DFT results

surface-bound atomic boron on iridium (100) (1.7 B atoms/nm², most stable site) was studied in BEEF-vdW on rescaled rev-vdW-DF2 geometries (remark: the same calculation in rev-vdW-DF2 missed its lab check on pure metals; the real surface reconstructs, unlike this one), where its B adsorbate formation energy relative to BH3(g) less 3/2 H2(g) (negative means exothermic) equals -2.22 eV.
atomic S on the Mo/Si-terminated tetragonal MoSi2(110) surface (1.9 S atoms/nm², most stable site) was studied in r²SCAN+rVV10 on rescaled rev-vdW-DF2 geometries (remark: the same calculation in rev-vdW-DF2 missed its lab check on pure metals), where its binding energy of S on the surface with respect to gaseous H2S − H2 (negative when exothermic) equals -2.14 eV.
one H2O molecule on a free-standing h-BN sheet one atomic layer thick with a hole made by removing 16 atoms in four pyrene-fused rings, its 10 edge atoms each bearing a single H (the relaxed defect's two sides differ, and one is called the upper) was studied in RPBE-D3(0) on r²SCAN+rVV10 geometries (remark: r2SCAN+rVV10 missed its lab check on the few such cases measured), where its upper-side physisorption binding energy, negative if binding is favourable equals -0.350 eV.
surface-bound atomic silicon on palladium (111) (1.7 Si atoms/nm², most stable site) was studied in r²SCAN+rVV10 on rescaled rev-vdW-DF2 geometries (remark: the same calculation in rev-vdW-DF2 missed its lab check on pure metals), where its adsorption energy of Si relative to elemental solid Si, negative if exothermic equals -1.36 eV.
atomic O on the Al/Ru-terminated RuAl(110) surface (1.3 O atoms/nm², most stable site) was studied in r²SCAN+rVV10 on rescaled rev-vdW-DF2 geometries (remark: the same calculation in rev-vdW-DF2 missed its lab check on pure metals; the slab may have a lower magnetic state), where its binding energy of O on the surface with respect to gaseous H2O − H2 (negative when exothermic) equals -0.86 eV.
Within rev-vdW-DF2, S/PtSi(011) (Si-terminated surface) (axes b < a < c, 1.3 S atoms/nm², most stable site) (remark: this method missed its lab check on pure metals) is found to have a binding energy of S on the surface with respect to gaseous H2S − H2 (negative when exothermic) of -0.97 eV.
S/NiAl(100) (Al-terminated surface) (1.5 S atoms/nm², most stable site) was studied in RPBE on rescaled rev-vdW-DF2 geometries (remark: the same calculation in rev-vdW-DF2 missed its lab check on pure metals; the clean slab may be magnetic), where its binding energy of S on the surface with respect to gaseous H2S − H2 (negative when exothermic) equals -1.88 eV.
The reaction As2(g) → As2* (adsorption of a growth species) on bare GaSb(110) (1.58 nm² cell) was studied in r²SCAN+rVV10 (remark: not checked against measurements; includes a rearrangement of the surface), where its adsorption energy E_ad (more negative means stronger binding) equals -1.57 eV.
surface-bound atomic chlorine on tungsten (110) (1.8 Cl atoms/nm², most stable site) was studied in rev-vdW-DF2 (remark: this method missed its lab check on pure metals), where its E_ads(Cl) with μ_Cl = E(HCl, g) − ½ E(H2, g), negative if exothermic equals -1.98 eV.
Within r²SCAN+rVV10 on rescaled rev-vdW-DF2 geometries, S/Mo3Si(110) (Si-terminated surface) (1.5 S atoms/nm², most stable site) (remark: the same calculation in rev-vdW-DF2 missed its lab check on pure metals) is found to have a binding energy of S on the surface with respect to gaseous H2S − H2 (negative when exothermic) of -1.78 eV.
surface-bound atomic boron on molybdenum (111) (1.9 B atoms/nm², most stable site) was studied in rev-vdW-DF2 (remark: this method missed its lab check on pure metals), where its B adsorbate formation energy relative to BH3(g) less 3/2 H2(g) (negative means exothermic) equals -1.14 eV.
one Ar atom on free-standing monolayer 1H-MoS2 with a hole of one ring (three Mo and three S columns) was studied in r²SCAN+rVV10 (remark: r2SCAN+rVV10 missed its lab check on the few such cases measured; the empty sheet may be in a higher spin state), where its E_ad at the equilibrium physisorption distance (negative means bound) equals -0.287 eV.
Within RPBE-D3(0) on r²SCAN+rVV10 geometries, a single Ne atom on free-standing monolayer 1H-MoSe2 with O substituting one Se in the top layer (remark: r2SCAN+rVV10 missed its lab check on the few such cases measured) is found to have an upper-side physisorption binding energy, negative if binding is favourable of -0.058 eV.
Within rev-vdW-DF2 on r²SCAN+rVV10 geometries, one He atom on free-standing monolayer h-BN with a 16-atom hole (four rings, fused as in pyrene) whose 10 rim atoms each carry one H (the relaxed defect's two sides differ, and one is called the upper) (remark: r2SCAN+rVV10 missed its lab check on the few such cases measured) is found to have an upper-side physisorption binding energy, negative if binding is favourable of -0.021 eV.
Within r²SCAN+rVV10 on rescaled rev-vdW-DF2 geometries, S/TiSi(210) (Si–Ti-terminated surface) (axes b < c < a, 1.0 S atoms/nm², most stable site) (remark: the same calculation in rev-vdW-DF2 missed its lab check on pure metals) is found to have a binding energy of S on the surface with respect to gaseous H2S − H2 (negative when exothermic) of -2.03 eV.
Within rev-vdW-DF2//r²SCAN+rVV10, the reaction InCH3(g) → InCH3* (adsorption of a growth species) on clean GaP(110) (1.25 nm² cell) (remark: not checked against measurements) is found to have an energy of adsorption (negative = bound) of -1.81 eV.
The reaction GaCH3(g) → GaCH3* (adsorption of a growth species) on InN(000-1) with adsorbed H (H on three top atoms in four, 1.30 nm² cell) was studied in RPBE//r²SCAN+rVV10 (remark: not checked against measurements), where its adsorption energy E_ad (more negative means stronger binding) equals -0.73 eV.
Within HSE06-D3(BJ) on r²SCAN+rVV10 geometries, single Ne atom on free-standing graphene, divacancy with 4 rim C → N substitutions (remark: r2SCAN+rVV10 missed its lab check on the few such cases measured) is found to have an E_ad at the equilibrium physisorption distance (negative means bound) of -0.031 eV.
Within r²SCAN+rVV10 on rescaled rev-vdW-DF2 geometries, N/Al3Ti(110) (Al-terminated surface) (1.4 N atoms/nm², most stable site) (remark: the same calculation in rev-vdW-DF2 missed its lab check on pure metals) is found to have a N adsorbate formation energy relative to NH3(g) less 3/2 H2(g) (negative means exothermic) of -0.43 eV.
The reaction P2(g) → P2* (adsorption of a growth species) on clean cation-polar (A) GaAs(111)-2×2 surface (1.66 nm² cell) was studied in HSE06-D3(BJ)//r²SCAN+rVV10 (remark: not checked against measurements), where its adsorption energy E_ad (more negative means stronger binding) equals -1.16 eV.
atomic F on the Si-terminated C49-TiSi2(021) surface (axes a < c < b, 1.2 F atoms/nm², most stable site) was studied in r²SCAN+rVV10 on rescaled rev-vdW-DF2 geometries (remark: the same calculation in rev-vdW-DF2 missed its lab check on pure metals; the real surface would probably be partly covered by its own adatoms), where its E_ads(F) with μ_F = E(HF, g) − ½ E(H2, g), negative if exothermic equals -1.41 eV.
atomic H on the N-terminated ε-TaN(10-11) surface (1.2 H atoms/nm², most stable site) was studied in rev-vdW-DF2 (remark: this method missed its lab check on pure metals), where its ΔE_ads for ½ H2(g) + * → H* (negative if exothermic) equals -0.96 eV.